Computed values

DFT-PBEsol predicts that a (11-20)-oriented Co2Ag3Cu surface [P3m1] (4.0 Å thin film) has a ⟨dNN⟩ of 2.471 Å, a distance between the top and bottom atomic planes of the slab of 2.901 Å and a closest atom–atom distance of 2.076 Å.

DFT-r2SCAN predicts that a (100)-oriented LaCu2P2 surface [I4/mmm] (3.9 Å thin film) has a ⟨dNN⟩ of 2.374 Å, a distance between the top and bottom atomic planes of the slab of 3.828 Å and a closest atom–atom distance of 2.249 Å.

DFT-r2SCAN predicts that a (110)-oriented W surface [Pm-3n] (4.4 Å thin film) has a ⟨dNN⟩ of 2.489 Å, a distance between the top and bottom atomic planes of the slab of 3.137 Å and a closest atom–atom distance of 2.351 Å.

r2SCAN+D3(BJ) gives a sheet of BiSF [P3m1] (3 layers) a ⟨dNN⟩ of 2.554 Å.